{"formula": "tetragonal PbTiO3", "sg": "P4mm", "case": "Nb on Pb's site", "xc": "HSE06", "nearest-neighbour Nb–O distance, charge state +3 [Å]": 2.01, "niobium displacement from the lattice site in the +3 charge state [Å]": 0.35, "nearest-neighbour Nb–O distance, charge state +2 [Å]": 2.10, "niobium displacement from the lattice site in the +2 charge state [Å]": 0.29, "nearest-neighbour Nb–O distance, charge state +1 [Å]": 2.10, "niobium displacement from the lattice site in the +1 charge state [Å]": 0.33}